PBEsol run on Co1 Mn1 Ni3 (Cm) finished: E_f = 0.0 eV per atom
r2SCAN run on Al3 V1 Zr2 (R-3m), +2.4% uniaxial strain along [0001] finished: D(E) averaged from about 0.2 eV below to about 0.2 eV above E_F = 0.728 states/eV per atom, spin polarization around the Fermi energy = 2.17 %, largest on-site spin moment = 1.476 Bohr magnetons, E_strained − E_unstrained = 6.320 meV/atom, uniaxial stress σ (positive in tension) = 4.682 GPa
HSE06 run on calcium gallate (P2_1) (remark: doubtful) finished: hole effective mass (harmonic mean over directions) = 1.844 m0
OFR2 run on Al1 Pd1 Ti1 Zn1 (F-43m) finished: D(E) averaged from about 0.2 eV below to about 0.2 eV above E_F = 0.472 states/eV per atom, avg. Fermi velocity v_F = 4.190 10⁵ m/s
PET-OMat-S (machine-learned potential) run on Ni1 Pd1 Ti4 (P4/mmm) finished: B_0 = 135 GPa
HSE06 run on Ca2Pd2Li (Immm) finished: D(E) averaged from about 0.2 eV below to about 0.2 eV above E_F = 0.322 states/eV per atom
LDA run on Au1 Ba2 Cu1 (R3m), on the lattice of Ba2CuZn finished: D(E) averaged from about 0.2 eV below to about 0.2 eV above E_F = 0.628 states/eV per atom, avg. Fermi velocity v_F = 3.763 10⁵ m/s
OFR2 run on WBiO4 (Pnc2) (remark: doubtful: it includes the strain energy of another functional's geometry) finished: E_f = -1.7 eV per atom
r2SCAN run on ScInAl2N4 (P2/m), at 6 GPa finished: maximum first-shell Al–neighbour separation r_max = 2.091 angstrom, relative volume variation = -2.441 %
PBEsol run on C2 Mg1 Sb2 (P-3m1) (remark: doubtful: it relaxed to a cell whose proportions differ from the given one's by over 8%) finished: wavenumber of the lowest-lying optical phonon at the Brillouin zone centre (negative if imaginary) = 66.27 cm^-1
r²SCAN-L run on Re3 Sn1 (Pm-3n) finished: D(E) averaged from about 0.2 eV below to about 0.2 eV above E_F = 1.062 states/eV per atom
MACE-MPA-0 (machine-learned potential) run on K2 O6 Ru1 Zr1 (Amm2) finished: atomic volume = 17 Å3/atom
HSEsol run on Cu1 Mo1 Nb1 Ti1 (F-43m), -0.5% biaxial strain in the (001) plane finished: calculated energy band gap = 0.0 eV
r2SCAN run on ordered In0.5Ga1.5S2Te (Cm) finished: mean interatomic distance between gallium and its 4 nearest neighbouring atoms = 2.390 angstrom, mean interatomic distance between indium and its 4 nearest neighbouring atoms = 2.574 angstrom
HSE06+D3 run on F2 O6 P2 Te1 (P-3), +0.5% biaxial strain in the (0001) plane finished: wavenumber of the lowest-lying optical phonon at the Brillouin zone centre (negative if imaginary) = 31.66 cm^-1
r²SCAN+D3(BJ)-ATM run on Cl4 I2 In1 Na3 (P-1) finished: enthalpy of mixing ΔH_mix from the R-3 end members Na3InCl6 and Na3InI6 = 20.46 meV/atom
MACE-MPA-0 (machine-learned potential) run on Hg2 Pb3 Se1 Te4 (R-3m) (remark: without LO-TO splitting) finished: top zone-centre optical mode = 116 cm^-1
B3PW91 run on ordered AlP0.75Sb0.25 (Amm2) finished: calculated minimum direct band gap = 1.609 eV
r²SCAN+D3(BJ) run on Ga2 S4 Te1 (C2/m) finished: conduction-band effective mass = 0.40 m0
GFN1-xTB (tight binding) run on As1 B4 P3 (P-43m) finished: hole effective mass (harmonic mean over directions) = 0.224 m0, isotropic shear modulus μ (Hill approximation) = 132.9 GPa, aggregate Young's modulus Y (VRH) = 311.7 GPa, ω_max(Γ) of the simulation cell = 760.9 cm^-1, enthalpy of mixing ΔH_mix from the F-43m end members BP and BAs = 16.47 meV/atom, ν_H = 0.173
ωB97X run on ordered Zn0.5Cd0.25Hg0.25S0.75Se0.25 (Amm2), +1.5% biaxial strain in the (100) plane finished: atomic volume = 24 Å3/atom
PET-OMat-S (machine-learned potential) run on Ag1 Cu1 Se4 Si1 Zn1 (I-4) finished: atomic volume = 23 Å3/atom
HSE06 run on ordered Rb0.5K0.5NaSe0.5S0.5 (Imm2) finished: calculated energy band gap = 3.2 eV
HISS run on stannite Cu2ZnGeS4 (I-42m), +1.6% uniaxial strain along [001] finished: calculated energy band gap = 2.4 eV [lab value: unstrained Cu2ZnGeS4 (stannite, I-42m): band gap = 2.25 eV (300 K, direct)]
HSE06 run on C3 V1 W2 (Cm) finished: atomic volume = 10 Å3/atom
SCAN run on Au1 Ba1 Ga1 La1 (F-43m) finished: E_f = -0.6 eV per atom
r2SCAN run on Bi2 O1 Te2 (Cmc2_1) finished: calculated minimum direct band gap = 1.112 eV
HSE03 run on Co2 Ge2 Zr1 (I4/mmm), +0.8% biaxial strain in the (110) plane finished: atomic volume = 14 Å3/atom
PET-OMAD-S (machine-learned potential) run on Ca1 Ir2 Pb1 Si1 (I4mm) (remark: without LO-TO splitting) finished: top zone-centre optical mode = 389 cm^-1
BEEF-vdW run on Ba1 Cu2 Ge2 La1 (P4mm) finished: E_f = -0.4 eV per atom
HISS+SOC run on In1 Mg2 Sn1 Sr1 (I4mm), +1.8% shear strain between [110] and [001] finished: calculated energy band gap = 0.0 eV
PBEsol run on Br6 Ge1 Sr1 (Fm-3m) finished: wavenumber of the lowest-lying optical phonon at the Brillouin zone centre (negative if imaginary) = -41.64 cm^-1